{"compound": "product complex of the gas-phase reaction Hf(CH3O)3Cp + HOSiH2OSiH2OH → Hf(OSiH2OSiH2OH)(CH3O)2Cp + CH3OH", "system": "singlet; second reactant: a molecular model of a pair of neighbouring silanols; surface modeled: silica", "method": "ωB97X-D3(BJ)", "molar entropy at 298 K and 1 bar referenced to the isolated reactants [J/(mol K)]": -250.9, "Hf···O separation in the additional bonding contact between the reactants [Å]": 2.42, "MBO(Hf–O) for the additional bond between reactants 1 and 2": 0.38, "Hirshfeld partial charge summed over the first reactant's atoms [e]": 0.12}
{"compound": "the reactant complex of the gas-phase oxidative addition Ir(C2H4)Cp + NH3 → IrH(C2H4)(NH2)Cp", "system": "singlet", "method": "ωB97X-D3(BJ)", "molar entropy at 298 K and 1 bar referenced to the isolated reactants [J/(mol K)]": -147.6, "Hirshfeld partial charge summed over the first reactant's atoms [e]": -0.27}
{"compound": "reactant complex of the gas-phase oxygen transfer Ru(tmm)(CO)2 + N2O → RuO(tmm)(CO)2 + N2", "system": "singlet; tmm: trimethylenemethane", "method": "ωB97X-D3(BJ)", "molar entropy at 298 K and 1 bar referenced to the isolated reactants [J/(mol K)]": -150.9, "Ru···N separation in the additional bonding contact between the reactants [Å]": 2.11, "MBO(Ru–N) for the additional bond between reactants 1 and 2": 0.20, "Hirshfeld partial charge summed over the first reactant's atoms [e]": -0.06}
{"compound": "the product complex of the gas-phase ligand exchange In(CH3)3 + Al(C2H5)3 → In(C2H5)(CH3)2 + Al(C2H5)2(CH3)", "system": "singlet", "method": "ωB97X-D3(BJ)", "molar entropy at 298 K and 1 bar referenced to the isolated reactants [J/(mol K)]": -214.9, "In···Al separation in the additional bonding contact between the reactants [Å]": 2.69, "MBO(In–Al) for the additional bond between reactants 1 and 2": 0.15, "In···C separation in the additional bonding contact between the reactants [Å]": 2.39, "MBO(In–C) for the additional bond between reactants 1 and 2": 0.38, "C···Al separation in the additional bonding contact between the reactants [Å]": 2.12}
{"compound": "an intermediate of the gas-phase addition MoO2F2 + HCHO → Mo(HCOO)(OH)F2", "system": "singlet, whose only reacting bonds are the old H-C and the new C-O", "method": "ωB97X-D3(BJ)", "molar entropy at 298 K and 1 bar referenced to the isolated reactants [J/(mol K)]": -170.9, "Mo···O separation in the additional bonding contact between the reactants [Å]": 1.91, "MBO(Mo–O) for the additional bond between reactants 1 and 2": 0.99, "Hirshfeld partial charge summed over the first reactant's atoms [e]": 0.08}
{"compound": "the product complex of the gas-phase abstraction TaH3Cp2 + OH → TaH2Cp2 + H2O", "system": "doublet", "method": "ωB97X-D3(BJ)", "molar entropy at 298 K and 1 bar referenced to the isolated reactants [J/(mol K)]": -106.5, "Hirshfeld partial charge summed over the first reactant's atoms [e]": 0.18, "integrated spin density on the atoms of reactant 1": 0.99}
{"compound": "intermediate of the gas-phase ligand exchange Rh(Me-amd)(CO)2 + AlH3 → RhH(CO)2 + AlH2(Me-amd)", "system": "singlet, with both the old and the new bonds; Me-amd: N,N'-dimethylacetamidinate", "method": "ωB97X-D3(BJ)", "molar entropy at 298 K and 1 bar referenced to the isolated reactants [J/(mol K)]": -166.6, "Rh···Al separation in the additional bonding contact between the reactants [Å]": 2.57, "MBO(Rh–Al) for the additional bond between reactants 1 and 2": 0.43, "Hirshfeld partial charge summed over the first reactant's atoms [e]": 0.17}
{"compound": "the product complex of the gas-phase abstraction WCl5 + SiH3 → WCl4 + SiH3Cl", "system": "triplet", "method": "ωB97X-D3(BJ)", "molar entropy at 298 K and 1 bar referenced to the isolated reactants [J/(mol K)]": -132.5, "Hirshfeld partial charge summed over the first reactant's atoms [e]": -0.18, "integrated spin density on the atoms of reactant 1": 1.99}
{"compound": "pre-reaction adduct of MoOF4 with the OSiH2OSiH2OSiH2 ring en route to MoO(OSiH2OSiH2OSiH2F)F3 in the gas phase", "system": "singlet; second reactant: a molecular model of a siloxane ring of three Si; surface modeled: silica", "method": "ωB97X-D3(BJ)", "molar entropy at 298 K and 1 bar referenced to the isolated reactants [J/(mol K)]": -160.1, "Hirshfeld partial charge summed over the first reactant's atoms [e]": -0.03}
{"compound": "prereaction complex for gas-phase formation of Hf(OOH)Cl3 and HCl from HfCl4 and H2O2 by protonolysis", "system": "spin singlet", "method": "ωB97X-D3(BJ)", "molar entropy at 298 K and 1 bar referenced to the isolated reactants [J/(mol K)]": -143.2, "Hirshfeld partial charge summed over the first reactant's atoms [e]": -0.16}
{"compound": "an intermediate of the gas-phase ligand exchange RhCl(PF3)2 + BH3 → RhH(PF3)2 + BH2Cl", "system": "singlet, with both the old and the new bonds", "method": "ωB97X-D3(BJ)", "molar entropy at 298 K and 1 bar referenced to the isolated reactants [J/(mol K)]": -152.6, "Rh···B separation in the additional bonding contact between the reactants [Å]": 2.43, "MBO(Rh–B) for the additional bond between reactants 1 and 2": 0.23, "Hirshfeld partial charge summed over the first reactant's atoms [e]": 0.20}
{"compound": "product complex of the gas-phase protolysis Ni(CH2CHCH2)Cp + CH3OH → Ni(CH2CHCH2)(CH3O) + CpH", "system": "spin singlet", "method": "ωB97X-D3(BJ)", "molar entropy at 298 K and 1 bar referenced to the isolated reactants [J/(mol K)]": -159.7, "Hirshfeld partial charge summed over the first reactant's atoms [e]": 0.27}
{"compound": "intermediate formed when Nb(CH3)3Cl2 undergoes gas-phase ligand exchange with BH3 to yield NbH(CH3)3Cl and BH2Cl", "system": "S = 0, new bonds formed and old bonds not yet broken", "method": "ωB97X-D3(BJ)", "molar entropy at 298 K and 1 bar referenced to the isolated reactants [J/(mol K)]": -172.7, "Nb···B separation in the additional bonding contact between the reactants [Å]": 2.33, "MBO(Nb–B) for the additional bond between reactants 1 and 2": 0.44, "Nb···H separation in the additional bonding contact between the reactants [Å]": 2.01, "MBO(Nb–H) for the additional bond between reactants 1 and 2": 0.27, "Hirshfeld partial charge summed over the first reactant's atoms [e]": 0.12}
{"compound": "post-reactive complex in the gas-phase abstraction reaction of InF3 with CH3 to give InF2 and CH3F", "system": "S = 1/2", "method": "ωB97X-D3(BJ)", "molar entropy at 298 K and 1 bar referenced to the isolated reactants [J/(mol K)]": -118.1, "Hirshfeld partial charge summed over the first reactant's atoms [e]": -0.23, "integrated spin density on the atoms of reactant 1": 1.00}
{"compound": "intermediate of the gas-phase oxidative addition Rh(acac) + SiH2Cl2 → Rh(SiH2Cl)(acac)Cl", "system": "triplet, with both the old and the new bonds, off the path; acac: acetylacetonate", "method": "ωB97X-D3(BJ)", "remark": "a ground state's spin is unsure", "molar entropy at 298 K and 1 bar referenced to the isolated reactants [J/(mol K)]": -164.2}
{"compound": "reactant-side complex (gas-phase insertion, IrCl3 + SiH2 → Ir(SiH2Cl)Cl2)", "system": "triplet electronic state", "method": "ωB97X-D3(BJ)", "molar entropy at 298 K and 1 bar referenced to the isolated reactants [J/(mol K)]": -150.6, "Cl···Si separation in the additional bonding contact between the reactants [Å]": 3.15, "MBO(Cl–Si) for the additional bond between reactants 1 and 2": 0.12, "Hirshfeld partial charge summed over the first reactant's atoms [e]": -0.35, "integrated spin density on the atoms of reactant 1": 1.90}